DFT results

| formula | space group | method | average volume per atom [A^3/atom] |
|---|---|---|---|
| CaZrN2 | R-3m | M06-SX | 13.4 |